{"formula": "MoAl12", "sg": "Im-3", "case": "r2SCAN-relaxed structure", "xc": "LAK + Boltzmann transport with a constant mean free path", "remark": "not checked against measurements", "orbital contribution to the transverse MR ratio (3-axis avg., B·λ = 100 T·nm) [%]": 4.0, "orbital contribution to the transverse MR ratio (3-axis avg., B·λ = 1000 T·nm) [%]": 100, "orbital Δρ/ρ (B ∥ I, three-axis average, Bℓ = 100 T nm) [%]": 2.3, "orbital Δρ/ρ (B ∥ I, three-axis average, Bℓ = 1000 T nm) [%]": 38}
{"formula": "H-covered 4H-SiC(11-20)", "case": "reaction SiHCl(g) + H* → SiH2Cl* (insertion in a surface bond) at a surface Si atom, 1.07 nm² cell", "xc": "rev-vdW-DF2//r²SCAN+rVV10", "remark": "not checked against measurements", "forward reaction barrier from the adsorbed state [eV]": 0.38, "transition-state energy relative to the separated reactants [eV]": -0.36, "Ea,rev [eV]": 1.55}